Calculated properties

Task: estimate the MS-B86bl result for Zr_{Hf} in HfTaMn2 (No. 123) (1-in-8 replacement) (remark: doubtful: it includes the strain energy of another functional's geometry).
Answer: substitutional energy 0.3 eV